Q: What does RPBE give for indium monoantimonide [F-43m] (in shear on (111) along [1-10], other stresses relaxed) (remark: not checked against measurements)?
A: The engineering shear strain at the peak stress is 30 %.

Q: What does rev-vdW-DF2 give for stannic sulfide [P-3m1] (1T polytype, in shear on (0001) along [-1100], other stresses relaxed) (remark: not checked against measurements; the indices depend on the axes' setting, which may be turned 180° about c from the usual one)?
A: The engineering shear strain at the peak stress is 12.2 %.